rhombohedral AlRhH₆ (aluminum rhodium hydride) (space group R3̄m) by r²SCAN → density 4.220 g/cc, mean NN distance 1.695 Å, cell length a 4.025 Å, c 11.44 Å, mean Al-site bond distance (CN = 12) 2.216 Å